{"formula": "InAlN2", "sg": "Cm", "case": "Si substituting for Al (site 2 of 3), 1 in 8", "xc": "GGA-PBEsol", "energy of substitution [eV]": 1.4}
{"formula": "Nb2MoAlC2", "sg": "P3m1", "case": "neutral Nb vacancy (site 4 of 4), 48-atom cell, from the pure elements", "xc": "r2SCAN+SOC", "remark": "doubtful: it includes the strain energy of another functional's geometry", "formation enthalpy [eV]": 5.1}
{"formula": "CdZn2S3", "sg": "R3m", "case": "(11-20) facet, 7.8 Å film", "xc": "HISS", "computed bandgap energy [eV]": 3.8}
{"formula": "HfTa2Ge2", "sg": "P4/mbm", "xc": "GGA-PBEsol", "DOS within ~0.4 eV of EF [states/eV per atom]": 0.342, "shear modulus (VRH average) [GPa]": 108.1, "aggregate Young's modulus Y (VRH) [GPa]": 271.6, "single-crystal elastic constant C11 [GPa]": 333.1, "single-crystal elastic constant C12 [GPa]": 96.03, "single-crystal elastic constant C13 [GPa]": 130.6}
{"formula": "Ba2PbB6O12", "sg": "R-3", "case": "neutral missing boron atom (VB), 42-atom cell, from the pure elements", "xc": "GGA-PBEsol", "formation enthalpy [eV]": 8.8}
{"formula": "Mg2PtSn", "sg": "P6_3/mmc", "case": "(0001) facet, 8.4 Å film", "xc": "GGA-PBEsol", "computed bandgap energy [eV]": 0.0}
{"formula": "Hf2Ni4ZnIn", "sg": "P-3m1", "case": "(10-10) facet, 10.8 Å film", "xc": "HSE06 hybrid DFT", "remark": "doubtful: it includes the strain energy of another functional's geometry", "E_surf [J/m^2]": 2.2}
{"formula": "BaInP", "sg": "P4/nmm", "xc": "GGA-PBEsol", "DOS within ~0.4 eV of EF [states/eV per atom]": 0.343, "shear modulus (VRH average) [GPa]": 18.37, "aggregate Young's modulus Y (VRH) [GPa]": 46.82, "single-crystal elastic constant C11 [GPa]": 60.83, "single-crystal elastic constant C12 [GPa]": 31.48, "single-crystal elastic constant C13 [GPa]": 9.03}
{"formula": "SrNiCu2", "sg": "R3m", "case": "neutral Ni vacancy, 32-atom cell", "xc": "r2SCAN meta-GGA", "DOS within ~0.4 eV of EF [states/eV per atom]": 0.485}
{"formula": "Ca2Mg3Ir", "sg": "P63/mmc", "xc": "GGA-PBEsol", "DOS within ~0.4 eV of EF [states/eV per atom]": 0.593, "shear modulus (VRH average) [GPa]": 23.45, "aggregate Young's modulus Y (VRH) [GPa]": 60.96, "single-crystal elastic constant C11 [GPa]": 71.51, "single-crystal elastic constant C12 [GPa]": 35.63, "single-crystal elastic constant C13 [GPa]": 36.79}
{"formula": "Zr2Ni2Si3", "sg": "P2_1/m", "case": "substitutional hafnium on the zirconium site (HfZr) (9-fold site), 1 in 8", "xc": "HSE06 hybrid DFT", "energy of substitution [eV]": 0.4}
{"formula": "chalcopyrite silver aluminum sulfide", "sg": "I-42d", "case": "substitutional tin on the sulfur site (SnS), 25% Sn", "xc": "GGA-PBEsol", "c [angstrom]": 10.27, "mean dopant-site bond length (CN = 4) [angstrom]": 2.715, "relative variation of the volume per atom [%]": 3.102}